Calculated properties

compound; space group; case; theory; E_surf [J/m^2]
La8AuTa7O32; #1; (100) facet; r²SCAN; 1.10
tetragonal AgGaS2; -; (211) facet; r²SCAN+rVV10; 0.71